Compound  System  Method  Remark  Result
a free-standing (110) film of 6 cation layers cut from tetragonal (P42/nmc) ZrO2  indexed on a 3.6 × 3.6 × 5.2 Å cell, with 1 NH3 taken up on each face per 26 Å² cell  r2SCAN+rVV10  not checked against measurements; it may have no barrier to the lower form; sensitive to the arrangement of H; only metastable  effective CN in cation plane 1, counted from the surface of higher vacuum energy 6.2; effective CN in cation plane 2, counted from the surface of higher vacuum energy 6.8; effective CN in cation plane 3, counted from the surface of higher vacuum energy 6.5; effective CN in cation plane 4, counted from the surface of higher vacuum energy 6.7; effective CN in cation plane 5, counted from the surface of higher vacuum energy 6.4; effective CN in cation plane 6, counted from the surface of higher vacuum energy 6.2
freestanding HfO2 membrane with (211) faces and 5 cation layers, derived from the antipolar orthorhombic Pbca polymorph  indexed on a 10.0 × 5.2 × 5.0 Å cell, with 4 H2O taken up on each face per 89 Å² cell  r2SCAN+rVV10  not checked against measurements; sensitive to the arrangement of H  effective CN in cation plane 1, counted from the surface of higher vacuum energy 6.5; effective CN in cation plane 2, counted from the surface of higher vacuum energy 6.8; effective CN in cation plane 3, counted from the surface of higher vacuum energy 6.9; effective CN in cation plane 4, counted from the surface of higher vacuum energy 6.9; effective CN in cation plane 5, counted from the surface of higher vacuum energy 6.5
free-standing (111) slab of monoclinic (P21/c) Hf0.5Zr0.5O2 with 3 cation layers  Hf and Zr in alternate planes, in-plane lattice relaxed, with areas as cut, bare  r2SCAN+rVV10  not checked against measurements  effective coordination number (ECN) in cation layer 1 from the surface, top and bottom averaged 5.6; effective coordination number (ECN) in cation layer 2 from the surface, top and bottom averaged 6.6